Crystal; Space group; System; Functional; Remark; Result
wurtzite GaN; P63mc; Be on Ga's site next to Mg on Ga's site, charge -1, spin 1/2, about C1 symmetry, nucleus: N with 1 Be at 1.83 Å and 3 Ga at 1.94 to 1.96 Å, 2.79 Å from the atom with the most spin; HSE06 hybrid DFT; -; "isotropic ¹⁴N hyperfine coupling a 13.6 MHz; axial ¹⁴N hyperfine coupling b (A∥ = a + 2b) 5.52 MHz; net spin on the atom (in its Voronoi cell) 0.105 electrons; net s spin on the atom (in its PAW sphere) 0.006 electrons; net p spin on the atom (in its PAW sphere) 0.076 electrons"
β-Si3N4; -; O at an interstitial site paired with Mg incorporated on the Si sublattice (O_i–Mg_Si), charge -1, spin 1/2, about Cs symmetry, nucleus: N with 2 Si at 1.64 to 1.66 Å and 1 Mg at 1.92 Å, 2.75 Å from the atom with the most spin, mean of 2 alike; r2SCAN on HSE06 geometries; in a test radical the isotropic part was over 25% off the all-electron value; "isotropic ¹⁴N hyperfine coupling a 1.50 MHz; axial ¹⁴N hyperfine coupling b (A∥ = a + 2b) 1.79 MHz"
sinoite (Si2N2O); -; B incorporated on the Si sublattice paired with Al incorporated on the Si sublattice (B_Si–Al_Si), charge +1, spin 3/2, about C1 symmetry, nucleus: N with 2 Si at 1.77 Å and 1 Al at 1.90 Å, 2.99 Å from the atom with the most spin; DD-PBE0 on HSE06 geometries; -; "isotropic ¹⁴N hyperfine coupling a 8.66 MHz; axial ¹⁴N hyperfine coupling b (A∥ = a + 2b) 12.7 MHz; quadrupole coupling eQVzz/h of ¹⁴N 4.91 MHz; net spin on the atom (in its Voronoi cell) 0.811 electrons"
wurtzite AlN; P63mc; Li on Al's site next to Zn on Al's site, charge 0, spin 3/2, about Cs symmetry, nucleus: N with 2 Al at 1.86 Å, 1 Li at 1.96 Å and 1 Zn at 2.04 Å, 3.46 Å from the atom with the most spin; HSE06 hybrid DFT; -; "isotropic ¹⁴N hyperfine coupling a 5.91 MHz; axial ¹⁴N hyperfine coupling b (A∥ = a + 2b) 10.7 MHz; quadrupole coupling eQVzz/h of ¹⁴N 5.52 MHz; field-gradient asymmetry η 0.04; net spin on the atom (in its Voronoi cell) 0.700 electrons; net s spin on the atom (in its PAW sphere) 0.016 electrons"
h-BN; -; H at an interstitial site paired with a N-on-B antisite (H_i–N_B), at the measured lattice, charge -2, spin 1/2, about C1 symmetry, nucleus: N with 1 N at 1.35 Å and 2 B at 1.44 to 1.51 Å, 1.35 Å from the atom with the most spin; PBEsol on HSE06 geometries; -; "isotropic ¹⁴N hyperfine coupling a 38.5 MHz; axial ¹⁴N hyperfine coupling b (A∥ = a + 2b) 20.0 MHz; quadrupole coupling eQVzz/h of ¹⁴N 3.38 MHz; net spin on the atom (in its Voronoi cell) 0.345 electrons"
α-Al2O3; R-3c; N on O's site next to interstitial Cu, charge +2, spin 1, about C1 symmetry, nucleus: N with 4 Al at 1.90 to 2.03 Å and 1 Cu at 1.94 Å, part of the defect, 1.94 Å from the atom with the most spin; r2SCAN on HSE06 geometries; in a test radical the isotropic part was over 25% off the all-electron value; "isotropic ¹⁴N hyperfine coupling a 11.2 MHz; axial ¹⁴N hyperfine coupling b (A∥ = a + 2b) 10.5 MHz"
monoclinic ZrO2; -; N incorporated on the O sublattice paired with Cl incorporated on the O sublattice (N_O–Cl_O), charge +1, spin 1/2, on the O site with 3 Zr at a mean 2.09 Å and the O site with 3 Zr at a mean 2.09 Å, about C1 symmetry, nucleus: N with 3 Zr at 2.16 to 2.23 Å, part of the defect and with the most spin; HSE06 hybrid DFT; this charge is never the stable one; "isotropic ¹⁴N hyperfine coupling a 18.0 MHz; axial ¹⁴N hyperfine coupling b (A∥ = a + 2b) 36.5 MHz; quadrupole coupling eQVzz/h of ¹⁴N 6.18 MHz; field-gradient asymmetry η 0.03; net spin on the atom (in its Voronoi cell) 0.860 electrons; net s spin on the atom (in its PAW sphere) 0.017 electrons"
Si; -; substitutional S paired with substitutional N (S_Si–N_Si), charge 0, spin 1/2, about C3v symmetry, nucleus: N with 3 Si at 1.83 Å, part of the defect, 4.48 Å from the atom with the most spin; HSE06 hybrid DFT; "the cell is far too small for this state; sensitive to the k-mesh"; "isotropic ¹⁴N hyperfine coupling a 22.5 MHz; axial ¹⁴N hyperfine coupling b (A∥ = a + 2b) 0.35 MHz; quadrupole coupling eQVzz/h of ¹⁴N -3.46 MHz; field-gradient asymmetry η 0.00; net spin on the atom (in its Voronoi cell) 0.014 electrons; net s spin on the atom (in its PAW sphere) 0.007 electrons"
cubic Y2O3; -; Si incorporated on the Y sublattice paired with N incorporated on the O sublattice (Si_Y–N_O), charge +3, spin 1/2, on the Y site with 6 O at a mean 2.28 Å, about C1 symmetry, nucleus: N with 1 O at 1.38 Å, 1 Si at 1.81 Å and 1 Y at 2.48 Å, part of the defect and with the most spin; r2SCAN on HSE06 geometries; in a test radical the isotropic part was over 25% off the all-electron value; "isotropic ¹⁴N hyperfine coupling a 55.6 MHz; axial ¹⁴N hyperfine coupling b (A∥ = a + 2b) 39.0 MHz"
hexagonal La2O3; P-3m1; vacant La site paired with N incorporated on the O sublattice (Va_La–N_O), charge -3, spin 1/2, on the O site with 6 La at a mean 2.73 Å, about C1 symmetry, nucleus: N with 5 La at 2.42 to 2.77 Å, part of the defect and with the most spin; DD-PBE0 on HSE06 geometries; -; "isotropic ¹⁴N hyperfine coupling a 15.7 MHz; axial ¹⁴N hyperfine coupling b (A∥ = a + 2b) 37.0 MHz; quadrupole coupling eQVzz/h of ¹⁴N 5.74 MHz; net spin on the atom (in its Voronoi cell) 0.895 electrons"
monoclinic HfO2; -; Ta incorporated on the Hf sublattice paired with N incorporated on the O sublattice (Ta_Hf–N_O), charge +1, spin 1/2, on the O site with 3 Hf at a mean 2.08 Å, about C1 symmetry, nucleus: N with 1 Ta at 2.02 Å and 2 Hf at 2.16 to 2.22 Å, part of the defect and with the most spin; DD-PBE0 on HSE06 geometries; this charge is never the stable one; "isotropic ¹⁴N hyperfine coupling a 18.2 MHz; axial ¹⁴N hyperfine coupling b (A∥ = a + 2b) 36.2 MHz; quadrupole coupling eQVzz/h of ¹⁴N 6.20 MHz; net spin on the atom (in its Voronoi cell) 0.828 electrons"
ZrHfO4; Pc; N incorporated on the O sublattice paired with N incorporated on the O sublattice (N_O–N_O), polar orthorhombic phase, Hf and Zr in alternate (001) planes, charge +1, spin 1/2, on the O site with 1 Hf and 2 Zr at a mean 2.11 Å and the O site with 1 Hf and 2 Zr at a mean 2.11 Å, about C1 symmetry, nucleus: N with 1 N at 1.36 Å, 2 Zr at 2.19 to 2.20 Å and 2 Hf at 2.34 to 2.90 Å, part of the defect, 1.36 Å from the atom with the most spin; PBEsol on HSE06 geometries; -; "isotropic ¹⁴N hyperfine coupling a 2.60 MHz; axial ¹⁴N hyperfine coupling b (A∥ = a + 2b) 14.4 MHz; quadrupole coupling eQVzz/h of ¹⁴N -3.20 MHz; net spin on the atom (in its Voronoi cell) 0.293 electrons"